Simulation summary

We ran rev-vdW-DF2 on the reaction Ti(CH3C(CH2)CH3)(CH3)Cl2* → Ti(CH3)Cl2* + CH3C(CH2)CH3* on Al-terminated γ-TiAl(110) (remark: this method missed its lab check; no saddle, as the path falls straight to the products) and found that its forward barrier on the proposed reaction coordinate, measured from the adsorbed reactant is 0.19 eV. When the reaction Si-C + H2 → Si-H + H-C of one molecule with one Si-C bond in hydrogenated amorphous silicon carbonitride (SiCN:H) with 39% H (modelled as Si36N22C28H54) (at one 1.89 Å bond picked for a low product, with the attacked Si bonded to 1 H, 1 N and 2 C, and the leaving C to 1 H and 3 Si at angles of 90°, 110° and 146° to the bond) is calculated with PBE0-D3(BJ) on r2SCAN+rVV10 geometries (remark: barely checked against measurements; the glass is a bond-switching model; probably about 0.2 eV too low, to judge by coupled cluster on molecules), the E_TS (vs. free gas + empty glass) is 2.22 eV and the E_act with respect to the molecule's most favorable state next to the bond is 2.35 eV.